Simulation summary

Formula  Symmetry  Functional  Remark  Bulk modulus [GPa]
Ti$_2$NiPtGe$_2$  P$\bar{4}$m2  SevenNet-0 (machine-learned potential)  -  130
MgPdGa  Pnma  MACE-MPA-0 (machine-learned potential)  doubtful: it relaxed to a cell whose proportions differ from the given one's by over 8%  74
ordered TiRhAs$_{0.75}$P$_{0.25}$  P$\bar{4}$3m  DFT-PBEsol  -  177
VMoTaO$_6$  P$\bar{4}$2$_1$m  MACE-MPA-0 (machine-learned potential)  doubtful: it relaxed to a cell whose proportions differ from the given one's by over 8%  192
SnGe2SiTe4S4  P2  MACE-MPA-0+D3(BJ) (machine-learned potential)  -  28
ordered Ba$_{0.5}$Ca$_{0.5}$AgAs  P$\bar{3}$m1  PET-OMAD-S (machine-learned potential)  -  52
SrSnZnSb2  Cmc21  MACE-MPA-0 (machine-learned potential)  -  37
MnFe$_6$Ga  P$\bar{6}$m2  PET-OMat-S (machine-learned potential)  -  152
Fe$_4$Pd$_4$Ni  I4/mmm  PET-OMat-S (machine-learned potential)  -  157
Ba$_2$LaTaO$_6$  C2/m  DFT-PBEsol  -  132
Cs$_2$CaClI$_3$  Immm  DFT-PBEsol  -  15
HfZn$_3$Ga$_3$  R$\bar{3}$m  DFT-HSE06  -  81
SrNbNO2  I4cm  DFT-HSE06  -  113
Hf$_6$PdSb  Pm$\bar{3}$  PET-OMat-S (machine-learned potential)  -  114
Fe$_3$Pt$_2$Ni  P4/mmm  EAM (force field)  -  154
BaMoW$_2$Se$_3$  P2$_1$/m  PET-MAD-S 1.6 (machine-learned potential)  -  53
Ca$_2$Mn$_3$ReO$_{16}$  Cm  rVV10  -  25
TiTaAl  P63/mmc  EAM (force field)  -  113
Cs$_2$HfBr$_5$I  I4mm  DFT-PBEsol  -  11
Sc$_2$CF$_2$ MXene  P$\bar{3}$m1  DFT-HSE06  -  47
SrAg$_2$Te$_2$  I4/mmm  DFT (LDA)  -  57
Zr2VTe6  C2/m  rVV10  -  32
Ag$_2$CdGeSe$_3$Te  Amm2  PET-OMAD-S (machine-learned potential)  -  47
Rh2AsSb  P21/c  DFT-PBEsol  -  161